{"compound": "LiLu2AuO4", "space_group": "R3m", "method": "DFT-HSE06", "atomic volume [Å^3/atom]": 14}